Cu2BeBr4 (I-42m); DFT-r2SCAN; calculated band gap 2.32 eV
LaPdCuGa2 (P4/nmm); DFT-r2SCAN; calculated band gap 0.00 eV
Ag4AuSn (Amm2); DFT-r2SCAN; calculated band gap 0.00 eV
Gd6CoCl10 (P-1); DFT-HSE06; calculated band gap 0.91 eV
La3Si2O8F (C2/c); DFT-r2SCAN; calculated band gap 5.27 eV
SrLu2S4 (Pnma); DFT-r2SCAN; calculated band gap 2.14 eV
Th2N2Se (P63/mmc); DFT-HSE06; calculated band gap 2.32 eV
Li2BeTiO4 (I-4); DFT-HSE06; calculated band gap 6.80 eV
Au4GeP10 (R3m); DFT-HSE06; calculated band gap 0.00 eV
KHBr3 (P21/c); DFT-HSE06; calculated band gap 0.09 eV
TaNbVO6 (P-31c); r2SCAN+U; calculated band gap 0.84 eV
magnesium alanate (MgAl2H8) (P-3m1); DFT-HSE06; calculated band gap 5.75 eV
KMgP (P4/nmm); GW (G0W0@r2SCAN); calculated band gap 2.93 eV
Sr2Pd4Bi3As (P-4m2); DFT-HSE06; calculated band gap 0.00 eV
CsKHg2SbAs (P3m1); DFT-HSE06; calculated band gap 0.00 eV
C12H13BrO2 (C2); r2SCAN+rVV10; calculated band gap 4.25 eV
K2USbO6 (Fm-3m); DFT-HSE06; calculated band gap 3.57 eV
Sr2HgNpO6 (C2/m); DFT-r2SCAN; calculated band gap 1.70 eV
AgPuH2Br8 (P-1); r2SCAN+rVV10; calculated band gap 0.25 eV
Sr2AlZrO6 (Fm-3m); DFT-HSE06; calculated band gap 0.00 eV
GaHfF5 (C2/c); DFT-HSE06; calculated band gap 5.22 eV
K7CaLu2B15O30 (R32); DFT-r2SCAN; calculated band gap 4.94 eV
MgNi4P3 (P4/mmm); DFT-r2SCAN; calculated band gap 0.00 eV
Y2MgIrO6 (P21/c); DFT-r2SCAN; calculated band gap 0.31 eV